{"formula": "C13H14Cl2N2Pb(001) surface", "sg": "P21/m", "case": "top layer Cl, then 2 H, from the bulk band edges", "xc": "DFT-HSE06", "E_vac − E_VBM [eV]": 6.3}
{"formula": "Ag2HgSnSe3S", "sg": "Cm", "case": "(110) surface, ending in half a plane of Hg over Se, from the bulk band edges", "xc": "r²SCAN+rVV10", "E_vac − E_VBM [eV]": 5.3}
{"formula": "Al2Ge2O7(110) surface", "sg": "C2/c", "case": "top layer a half layer of Ge2O2, then O, from the bulk band edges", "xc": "DFT-HSE06", "E_vac − E_VBM [eV]": 8.7}
{"formula": "CaGe(PO4)2(100) surface", "sg": "C2/c", "case": "top layer a half layer of Ca, then O, from the bulk band edges", "xc": "DFT-HSE06", "E_vac − E_VBM [eV]": 6.0}
{"formula": "Y3WO7(110) surface", "sg": "C2221", "case": "top layer a half layer of O, then 3 O, from the bulk band edges", "xc": "DFT-HSE06", "E_vac − E_VBM [eV]": 4.7}
{"formula": "chalcopyrite CuBS2(103) surface", "case": "top layer Cu, then S, from the bulk band edges", "xc": "DFT-HSE06", "E_vac − E_VBM [eV]": 5.9}
{"formula": "In7GaO12", "sg": "C2/c", "case": "(001) surface, ending in In over In2O6, from the bulk band edges", "xc": "DFT-r2SCAN", "E_vac − E_VBM [eV]": 6.2}
{"formula": "HoAl3(BO3)4", "sg": "R32", "case": "(11-23) surface, ending in O (out of Al2BO) over half a plane of B, Ho, half a plane of O, O, O (out of 3 O), AlBO (out of Al2BO), 2 O, half a plane of O and Al, from the bulk band edges", "xc": "DFT-r2SCAN", "remark": "4f levels left out", "E_vac − E_VBM [eV]": 7.6}
{"formula": "2H-WSe2", "sg": "P63/mmc", "case": "(0001) surface, ending in Se over W, from the bulk band edges", "xc": "r²SCAN+rVV10", "E_vac − E_VBM [eV]": 5.0, "lab value": "ionisation energy 5.3 eV ((0001) face, photoemission)"}
{"formula": "Ni2W(CN)8", "sg": "I4/mcm", "case": "(211) surface, ending in C over N, C and C, from the bulk band edges", "xc": "DFT-r2SCAN", "E_vac − E_VBM [eV]": 6.0}
{"formula": "Ag3Co(CN)6 (silver hexacyanocobaltate)", "sg": "P-31m", "case": "(0001) surface, top layer a half layer of Ag, then 3 N, from the bulk band edges", "xc": "DFT-r2SCAN", "E_vac − E_VBM [eV]": 6.8}
{"formula": "Sc7CBr12", "sg": "R3", "case": "(4-3-11) surface, ending in Br (out of ScBr) over Br, ScBr (out of Sc2Br), Br, Sc (out of ScBr), Sc (out of Sc2Br), Br, Br, ScBr, C, Br, Sc (out of ScBr) and Br, from the bulk band edges", "xc": "r²SCAN+rVV10", "E_vac − E_VBM [eV]": 3.8}
{"formula": "CdInSbTe(11-20) surface", "sg": "R3m", "case": "top layer CdInSbTe, then CdInSbTe, from the bulk band edges", "xc": "r²SCAN+rVV10", "E_vac − E_VBM [eV]": 5.0}
{"formula": "Mn(OH)Cl(001) surface", "sg": "Pnma", "case": "top layer H, then Cl, from the bulk band edges", "xc": "r²SCAN+U+rVV10", "E_vac − E_VBM [eV]": 5.6}
{"formula": "Cs2PdBi2(130) surface", "sg": "Cmcm", "case": "top layer Cs, then a half layer of Bi and Cs, from the bulk band edges", "xc": "DFT-HSE06", "E_vac − E_VBM [eV]": 2.9}
{"formula": "Ba3AlO4F", "sg": "Pnma", "case": "(010) surface, ending in Ba over O, from the bulk band edges", "xc": "DFT-HSE06", "E_vac − E_VBM [eV]": 4.1}
{"formula": "BaSrTeSe(10-11) surface", "sg": "R3m", "case": "top layer a half layer of Ba, then Te, from the bulk band edges", "xc": "r²SCAN+rVV10", "E_vac − E_VBM [eV]": 4.1}
{"formula": "chalcopyrite zinc germanium arsenide(101) surface", "case": "top layer a half layer of As, then Zn, As and Ge, from the bulk band edges", "xc": "DFT-HSE06", "E_vac − E_VBM [eV]": 4.8}
{"formula": "zinc metagermanate ilmenite(10-11) surface", "case": "top layer O, then Ge, from the bulk band edges", "xc": "DFT-HSE06", "E_vac − E_VBM [eV]": 9.2}
{"formula": "Ca4Al2Si2O11(100) surface", "sg": "C2", "case": "top layer Ca, then a half layer of O and O, from the bulk band edges", "xc": "DFT-r2SCAN", "E_vac − E_VBM [eV]": 5.8}
{"formula": "Cs2KTiF6", "sg": "Immm", "case": "(001) surface, ending in F over 2 Cs, from the bulk band edges", "xc": "DFT-HSE06", "E_vac − E_VBM [eV]": 3.3}
{"formula": "InF3 (indium fluoride)", "sg": "R-3c", "case": "(01-12) surface, top layer a half layer of F, then F and In, from the bulk band edges", "xc": "DFT-HSE06", "E_vac − E_VBM [eV]": 12.5}
{"formula": "K3DyAs2S8(010) surface", "sg": "C2/c", "case": "top layer a half layer of K, then KS2, from the bulk band edges", "xc": "r²SCAN+rVV10", "remark": "4f levels left out", "E_vac − E_VBM [eV]": 4.8}
{"formula": "palmierite-type Ba3Nb2O8(0001) surface", "case": "top layer Ba, then 3 O, from the bulk band edges", "xc": "DFT-HSE06", "E_vac − E_VBM [eV]": 5.5}